Calculated properties

intermetallic Y₃Mg₃Ir₂Ag (P6̄2m), (101̄0) facet, outermost layer Mg, subsurface Ir and, on the other side, outermost layer YMgAg, subsurface Mg / r²SCAN / surface energy γ̄ (mean of top and bottom surfaces) 1.12 J m-2 / mean direction-averaged surface stress (tensile positive) 0.7 N/m
LaMoO4 (Cmcm), (110) surface, ending in 2 O over Mo / r2SCAN+U / surface formation energy 0.60 J m-2